formula  symmetry  system  theory  remark  conduction-band effective mass [m0]  expt.
cubic gallium nitride  -  -  DFT-PBEsol  -  0.16  electron mass 0.15 m_e (zincblende)
Sb2SeTe2  -  sheet, +1% uniaxial strain along a shortest lattice vector  DFT-PBEsol  -  0.10  -
Na$_3$F$_2$Cl  No. 12  -  DFT-PBE  -  0.50  -
ordered GeS$_{0.5}$Se$_{0.5}$  No. 9  -  GLLB-SC  -  0.27  -
AlBN$_2$  No. 25  -  GLLB-SC  -  0.50  -
2H-lead iodide  -  (0001) plane strained biaxially by -3.6%  PBE+D3(BJ)  -  0.30  -
Sc$_2$Ge$_2$Te$_5$  No. 164  -  DFT (LDA)  -  0.44  -
Mg$_2$TiGeO$_6$  No. 146  (0001) plane strained biaxially by -1%  DFT (LDA)  doubtful: the differences between the cells may be largely numerical noise or rounding  1.45  -
Ca$_2$ScTaO$_6$  No. 25  in the unit cell of Pb$_2$ScTaO$_6$  DFT-PBE  doubtful  0.97  -
BaSi6N8  Imm2  +0.5% biaxial strain in the (100) plane  DFT-PBE  -  1.02  -
PbGeP$_2$  No. 156  -  RPBE+D3  doubtful: the gap is so narrow that the bands may be inverted  0.12  -
Ta$_3$VO$_{10}$  No. 6  (001) plane strained biaxially by +1.6%  GLLB-SC  doubtful  3.26  -